[PBE+D3(BJ)] ZrSeTe (P3m1), two-dimensional crystal, 4 monolayers: cleavage energy = 0.52 J/m²